Simulation summary

Q: What does B3LYP-D4/C-PCM with no outer waters give for the aqueous species Cd(C6H4N3)(H2O)5⁺ (octahedral, singlet, ligand bound by 1 ring N; ligand, in any protonation state: benzotriazole)?
A: The O–H bond length of the H with the most positive partial charge is 0.971 angstrom, the zero-point energy is 564.4 kJ/mol and the ligancy of Cd is 6.